First-principles data

Q: What does rev-vdW-DF2 give for the (0001) facet of Ti5Si3, Si/Ti-terminated, with adsorbed CN (1.44 nm² cell) (remark: the program warned about an electronic state)?
A: The work function for an areal density of 0.7 adsorbates per nm² is 4.61 eV, the mean Bader partial charge summed over each adsorbate, at 0.7 adsorbates per square nanometer is -1.97 e, the work function for an areal density of 2.8 adsorbates per nm² is 4.84 eV, the mean Bader partial charge summed over each adsorbate, at 2.8 adsorbates per square nanometer is -1.91 e, the work function for an areal density of 3.5 adsorbates per nm² is 4.91 eV and the mean Bader partial charge summed over each adsorbate, at 3.5 adsorbates per square nanometer is -1.95 e.

Task: estimate the r²SCAN ΔSCF on r²SCAN+rVV10 geometries result for a surface Ru atom (bonded to O and 9 Ru, and to O of the adsorbate; 1.1 Å below the adsorbate-free surface's top heavy atom; one of 4 alike) beside reacted O2 (split into 2 × O (on Ru)) on Ru(0001)-(2×2) with 0.25 ML of O in hcp sites (coverage 0.99 per nm²) (remark: other products may be lower).
Answer: Ru 3d5/2 core-level binding energy relative to EF (calibrated against one experimental peak) 280.34 eV, XPS chemical shift of Ru 3d5/2 from the substrate component 0.35 eV, initial-state component of the Ru 3d5/2 binding energy shift with respect to the substrate line 0.43 eV and core-hole screening contribution to the Ru 3d5/2 BE shift relative to the substrate signal -0.08 eV

Task: estimate the LC-ωPBE-D3(BJ)/SMD//B3LYP-D4 result for the H2PO4⁻-induced splitting of the Si–N bond of the water-solvated silicon nitride cluster Si(NH2)3-NH2 (3 further explicit waters, etchant at 1 mol/L, associative path) (remark: this method missed its lab check; the change with temperature is unreliable; ωB97M-V's Si-N barriers are far below those from measured etch rates).
Answer: log10 of the Eyring rate constant per bond (s⁻¹) at 80 °C and 1 M etchant 7.5 and log10 of the Eyring rate constant per bond (s⁻¹) at 160 °C and 1 M etchant 6.7

Q: What does DFT-LDA give for Pca2₁ ZrO2 with 3.12% Ba on cation sites, compensated by vacancies on 1.56% of O sites ((001) film at +3% biaxial strain, one quasi-random Zr31BaO63 cell) (remark: not checked against measurements)?
A: The a is 5.389 angstrom, the b is 5.168 angstrom and the c lattice parameter is 4.963 angstrom.

Task: estimate the rev-vdW-DF2 result for a 2-atom Cu cluster on monolayer WS2 (lowest form found, unreacted with the surface) (remark: the same calculation in r2SCAN+rVV10 missed its lab check).
Answer: energy gain per atom on clustering of isolated adatoms (positive if clustering is favourable) 0.56 eV, E_(N−1) + E1 − EN (adsorbed clusters and isolated adatom) 1.13 eV, E_f/atom, referenced to the bulk metal 1.91 eV and cluster binding energy per atom with respect to atoms in vacuum (> 0 if bound) 1.69 eV

Task: estimate the HISS result for the P_{Si}–H_{i} center in beta-Si3N4 (net spin 0 μB at charge 0 and 1 μB at charge -1) (remark: it has rearranged away from the named sites; one charge is never the lowest (negative U); such values missed their lab check).
Answer: reorganisation energy λ for q = 0, starting at the q = -1 equilibrium geometry 2.29 eV, Huang–Rhys factor in charge state 0, starting from the geometry of charge state -1 32, effective mode energy in charge state 0, one-dimensional 0/-1 configuration coordinate 69 meV, effective mode energy in charge state -1, one-dimensional 0/-1 configuration coordinate 37 meV and emission FWHM at 0 K for hole capture in charge state -1 0.63 eV

Q: What does CCSD(T)//ωB97X-D3(BJ) give for the Cl⁺ + Ti + 2e⁻ channel in the electron ionization of gas-phase TiCl (remark: not checked against measurements; a ground state's spin is unsure)?
A: The thermodynamic threshold energy at 0 K is 17.13 eV.

Q: What does r2SCAN meta-GGA give for an O atom (bonded to 1 In and 2 Ga; 2.68 Å from the defect) at an O vacancy holding two H (charge 0; as two H on metals; the missing O was bonded to 1 In and 2 Ga; nearest metals Ga at 1.9 Å, Ga at 2.0 Å, In at 2.2 Å, In at 3.5 Å and Ga at 3.7 Å) in amorphous ternary oxide containing indium and gallium in a mole ratio of 1 to 1 (remark: not checked against measurements; a learned potential made the glass; with the core hole its sign may differ)?
A: The O 1s BE shift (initial state only) vs. mean O BE of the defect-free film is 0.11 eV and the defect-induced initial-state shift in the O 1s binding energy of the same atom is 0.16 eV.

Task: estimate the r2SCAN meta-GGA result for Mn on Si's site in TaSi2 (P6222).
Answer: QTAIM atomic charge q(Mn) 0.33 e, magnetic moment on the Mn atom 3.38 μB, defect relaxation volume 3.5 Å3, shortest Mn-Si interatomic distance 2.54 angstrom and shortest Mn-Ta interatomic distance 2.67 angstrom

Task: estimate the CCSD(T)//ωB97X-D3(BJ) result for the gas-phase dissociative electron attachment e⁻ + Ge(NMe2) → Ge⁻ + NMe2 (remark: not checked against measurements).
Answer: thermodynamic threshold energy at 0 K 1.96 eV

Q: What does HSE06 hybrid DFT give for a V_O filled by one H in amorphous Ga-Zn-O, Ga:Zn = 1:2 (mean over sites, Fermi level at the conduction band minimum, against ½O2 and ½H2) (remark: a learned potential made the glass; not checked against measurements)?
A: The E_form, charge state +1 is 3.54 eV.

Q: What does DFT-LDA give for wurtzite Ga0.75Sc0.25N:O with 12.5% anion-site substitution and 4.17% of cation sites vacant for charge compensation (stress-free, one quasi-random Ga34Sc12N42O6 cell, lowest unconstrained path found for polarization reversal in 48 formula units) (remark: not checked against measurements)?
A: The polarization reversal barrier is 82.4 meV per formula unit.

Q: What does rev-vdW-DF2//r²SCAN+rVV10 give for the reaction Ru(tmm)(CO)3 → Ru(tmm)(CO)2* + CO* (Ru(tmm)(CO)3 = tricarbonyl(trimethylenemethane)ruthenium) at a full inhibitor layer of CF3COOH (bound by CF3COOH → C2O2F3* + ½ H2; 5.6 per nm²), less one molecule per cell, on pristine (100) surface of TiN (1.78 nm² cell) (remark: not checked against measurements; from a constrained structure, not a true saddle)?
A: The transition-state level, with the zero of energy at the separated reactants is 0.92 eV and the change in transition-state energy on inhibition, inhibited minus uninhibited, most favourable site on each surface is 1.21 eV.

Q: What does ωB97X-D3(BJ) give for gaseous InCl3(CO)⁻ (doublet, anion of: carbonyltrichloroindium) (remark: the ion is at best metastable)?
A: The Hirshfeld charge on In is 0.44 e, the Hirshfeld partial charge on each chlorine atom is -0.38 e, the Hirshfeld partial charge on the carbonyl (CO) ligand is -0.30 e, the Hirshfeld ρs(In) is 0.23, the Hirshfeld spin on each Cl is 0.06 and the Hirshfeld spin population on the carbonyl ligand is 0.65.

Q: What does HSE06 hybrid DFT give for Mg on Hf's site in a stack of orthorhombic Hf0.5Zr0.5O2 between TiN(111) electrodes with 5.6 more O per nm² (3.0 Å from the electrode's outer plane at interface 1, at a site bonded to 7 O, 6.3×10¹³ per cm²) (remark: one site in one model; run without spin; only its sign was checked against measurements)?
A: The electron injection barrier shift (positive = EWF increase) is 0.31 eV.

Task: estimate the LC-ωPBE-D3(BJ)/SMD//B3LYP-D4 result for the cleavage of the Ga–P bond by H3PO4 in water for the GaCl2(H2O)-PH2 cluster model of GaP (3 further explicit waters, etchant at 1 mol/L, a path on which the metal first binds the new group) (remark: this method missed its lab check; includes the metal's uptake of water; the metal may hold too few waters).
Answer: reactant-complex free energy at 25 °C, referenced to the free reactants 2.5 kJ mol⁻¹, ΔG of TS1 for Ga-O bond formation at 25 °C with respect to the separate reactants 42.5 kJ mol⁻¹, free-energy difference at 25 °C (first intermediate, with the bond intact and a non-water entering group attached to the metal, minus separated reactants) -20.1 kJ mol⁻¹, Gibbs free energy change from the isolated reactants to the second transition state (involving 2 H transfers) at 25 °C 14.9 kJ mol⁻¹, relative free energy of the bond-intact second intermediate bearing a new non-aqua ligand on the metal (25 °C, sum of isolated reactants set to zero) -23.8 kJ mol⁻¹ and Gibbs free energy change from the isolated reactants to transition state 3 (gallium–phosphorus bond scission) at 25 °C -4.1 kJ mol⁻¹